According to DFT-r2SCAN, Ba3ZnNb2O9 (P-3m1) (T/K = 600) has a lattice contribution to the thermal conductivity along a within one grain of size 100 nm of 2.1 W/m·K, a phonon thermal conductivity in the b direction inside one 100 nm grain of 2.1 W/m·K and a lattice contribution to the thermal conductivity along c within one grain of size 100 nm of 1.8 W/m·K.
According to DFT-r2SCAN, CuAlSeS (Cc) (T/K = 600) has a lattice contribution to the thermal conductivity along a within one grain of size 100 nm of 1.5 W/m·K, a phonon thermal conductivity in the b direction inside one 100 nm grain of 1.4 W/m·K and a lattice contribution to the thermal conductivity along c within one grain of size 100 nm of 1.6 W/m·K.
At the DFT-r2SCAN level, SmMoO4F (P21/c) (T/K = 600) shows a lattice contribution to the thermal conductivity along a within one grain of size 100 nm of 1.1 W/m·K, a phonon thermal conductivity in the b direction inside one 100 nm grain of 1.0 W/m·K and a lattice contribution to the thermal conductivity along c within one grain of size 100 nm of 1.3 W/m·K.
According to DFT-r2SCAN, Cu2In2SiS6 (Cc) (at 300 K) has a lattice contribution to the thermal conductivity along a within one grain of size 100 nm of 0.81 W/m·K, a phonon thermal conductivity in the b direction inside one 100 nm grain of 0.75 W/m·K and a lattice contribution to the thermal conductivity along c within one grain of size 100 nm of 0.78 W/m·K.